Computed values

## N1 Pd1 Zr2 (P6₃/mmc, #194)
PET-MAD-S 1.6 (machine-learned potential) results
lowest zone-center optical phonon frequency (negative if imaginary): 43.57 cm^-1